Calculated properties

According to r2SCAN meta-GGA, the (0001) face of rhombohedral Sc₄Zn₂InGa (R3̄m) (outermost layer a half-occupied layer of Zn, subsurface Sc) has a surface energy γ̄ (mean of top and bottom surfaces) of 1.45 J/m2 and a mean tensile surface stress averaged over in-plane directions of 1.1 N/m.